Calculated properties

Within rev-vdW-DF2, NH3/Mo(321) with 1.8 acac nm⁻² preadsorbed (1.67 nm² cell, acac: acetylacetonate) (remark: the layer has a lower arrangement that the search missed) is found to have a sum of net atomic Bader charges over the adsorbate of 0.04 e, a change in work function due to adsorption of -0.30 eV and a largest harmonic frequency of the adsorbed species of 3422 cm⁻¹. Within rev-vdW-DF2, atomic I adsorbed on Ru(0001) precovered with 1.3 cod per nm² (1.59 nm² cell, cod: 1,5-cyclooctadiene) is found to have a sum of net atomic Bader charges over the adsorbate of -0.23 e, a change in work function due to adsorption of -0.04 eV and a largest harmonic frequency of the adsorbed species of 121 cm⁻¹. Within rev-vdW-DF2, the CF/Pt(111) adsorption system is found to have a sum of net atomic Bader charges over the adsorbate of -0.16 e, a ΔΦ (after minus before adsorption) at one adsorbate per 1.29 nm² of -0.01 eV and a largest harmonic frequency of the adsorbed species of 1127 cm⁻¹. Within rev-vdW-DF2, IrF6 on NH-precovered Ir(211) (7.3 NH/nm²) (supercell area of 1.09 nm²) (remark: includes a transfer of charge that depends on the cell, and is probably overstated) is found to have a sum of net atomic Bader charges over the adsorbate of -1.33 e, a change in work function due to adsorption of 2.64 eV and a largest harmonic frequency of the adsorbed species of 634 cm⁻¹.